DFT-PBE gives ZrTi2Si2Ge [Cmmm] (under 15 GPa) a volume per atom of 15 Å^3/atom.